According to RPBE//rev-vdW-DF2, atomic carbon adsorbed on ZrAl3(110) (D0_23 structure, Al termination) (1.47 nm² cell) (remark: not checked against measurements; the surface itself rearranges; at best metastable in rev-vdW-DF2) has an average formation energy per adsorbate with respect to CH4 and H2 gases, 10.2 adsorbates/nm² of 2.21 eV.
At the RPBE//rev-vdW-DF2 level, an adlayer of EtCp on Al-terminated NiAl(100) (1.49 nm² cell) (remark: not checked against measurements; a forced packing, past saturation) shows an average formation energy per adsorbate with respect to CH4 and H2 gases, 5.4 adsorbates/nm² of 9.30 eV.
According to RPBE//rev-vdW-DF2, an adlayer of CN on Al/Ru-terminated RuAl(110) (1.01 nm² cell) (remark: not checked against measurements; lies above a mixture of thinner and denser layers in rev-vdW-DF2) has a Ē_f per adsorbate (θ = 8.9 nm⁻², zero of energy: CH4(g), NH3(g), H2(g)) of 2.88 eV.
At the optB88-vdW//rev-vdW-DF2 level, an adlayer of Me-amd on Al/Cu-terminated θ-CuAl2(101) (1.88 nm² cell, Me-amd: N,N'-dimethylacetamidinate) (remark: not checked against measurements) shows a Ē_f per adsorbate (θ = 0.5 nm⁻², zero of energy: CH4(g), NH3(g), H2(g)) of 2.65 eV, a Ē_f per adsorbate (θ = 1.1 nm⁻², zero of energy: CH4(g), NH3(g), H2(g)) of 2.65 eV, a Ē_f per adsorbate (θ = 2.1 nm⁻², zero of energy: CH4(g), NH3(g), H2(g)) of 2.67 eV, a Ē_f per adsorbate (θ = 2.7 nm⁻², zero of energy: CH4(g), NH3(g), H2(g)) of 2.78 eV and a Ē_f per adsorbate (θ = 3.2 nm⁻², zero of energy: CH4(g), NH3(g), H2(g)) of 2.86 eV.
At the optB88-vdW//rev-vdW-DF2 level, an adlayer of atomic C on Rh(100) (1.16 nm² cell) shows an average formation energy per adsorbate with respect to CH4 and H2 gases, 0.9 adsorbates/nm² of 0.75 eV, an average formation energy per adsorbate with respect to CH4 and H2 gases, 3.4 adsorbates/nm² of 0.82 eV, an average formation energy per adsorbate with respect to CH4 and H2 gases, 5.2 adsorbates/nm² of 0.95 eV, an average formation energy per adsorbate with respect to CH4 and H2 gases, 6.9 adsorbates/nm² of 1.03 eV, an average formation energy per adsorbate with respect to CH4 and H2 gases, 8.6 adsorbates/nm² of 1.20 eV and an average formation energy per adsorbate with respect to CH4 and H2 gases, 10.3 adsorbates/nm² of 1.30 eV.
At the optB88-vdW//rev-vdW-DF2 level, BH on Ir(100) (1.19 nm² cell) shows an average formation energy per adsorbate with respect to BH3 and H2 gases, 0.8 adsorbates/nm² of -2.47 eV, an average formation energy per adsorbate with respect to BH3 and H2 gases, 2.5 adsorbates/nm² of -2.49 eV, an average formation energy per adsorbate with respect to BH3 and H2 gases, 5.0 adsorbates/nm² of -2.49 eV, an average formation energy per adsorbate with respect to BH3 and H2 gases, 7.6 adsorbates/nm² of -2.42 eV, an average formation energy per adsorbate with respect to BH3 and H2 gases, 10.1 adsorbates/nm² of -2.27 eV and an average formation energy per adsorbate with respect to BH3 and H2 gases, 13.4 adsorbates/nm² of -2.13 eV.
At the rev-vdW-DF2 level, an adlayer of CHC on the Al termination of Ni2Al3(10-11) (1.21 nm² cell) (remark: not checked against measurements; at best metastable in rev-vdW-DF2) shows an average formation energy per adsorbate with respect to CH4 and H2 gases, 7.4 adsorbates/nm² of 3.39 eV and an average formation energy per adsorbate with respect to CH4 and H2 gases, 8.3 adsorbates/nm² of 3.51 eV.
According to RPBE//rev-vdW-DF2, an adlayer of dmap on Al/Cu-terminated η2-CuAl(001) (axes b < c < a) (1.23 nm² cell, dmap: 1-dimethylamino-2-propoxide) (remark: not checked against measurements; may be far too high, as forms that rebuild the surface were set aside) has a mean formation energy per adsorbate at 4.1 per nm², referenced to CH4(g), H2O(g), NH3(g) and H2(g) of 5.86 eV.
At the optB88-vdW//rev-vdW-DF2 level, SiF on Ti5Si3(0001) with mixed Si/Ti termination (1.44 nm² cell) (remark: not checked against measurements) shows a Ē_f per adsorbate (θ = 9.7 nm⁻², zero of energy: HF(g), SiH4(g), H2(g)) of -1.49 eV, a Ē_f per adsorbate (θ = 12.5 nm⁻², zero of energy: HF(g), SiH4(g), H2(g)) of -1.37 eV, a Ē_f per adsorbate (θ = 13.2 nm⁻², zero of energy: HF(g), SiH4(g), H2(g)) of -1.34 eV and a Ē_f per adsorbate (θ = 14.6 nm⁻², zero of energy: HF(g), SiH4(g), H2(g)) of -1.22 eV.
According to optB88-vdW//rev-vdW-DF2, an adlayer of NiCp on Ni/Si-terminated NiSi(010) (axes b < a < c) (1.73 nm² cell) (remark: not checked against measurements; the surface itself rearranges; a forced packing, past saturation) has a mean energy of formation per adsorbate from Ni(s), CH4(g) and H2(g) at 4.0 per nm² of 4.92 eV.